Calculated properties

Q: What does DFT-HSE06 give for N on O's site next to interstitial F in monoclinic ZrO2 (P21/c) (charge -1, spin 1/2, on the O site with 3 Zr at a mean 2.09 Å, about C1 symmetry, nucleus: Zr with 6 O at 2.07 to 2.35 Å, 1 N at 2.13 Å and 1 F at 2.54 Å, 2.13 Å from the atom with the most spin) (remark: this charge is never the stable one; the isotropic part is numerically unsure by about 3 MHz; the isotropic part lacks core polarization)?
A: The isotropic ⁹¹Zr hyperfine coupling a is -3.37 MHz.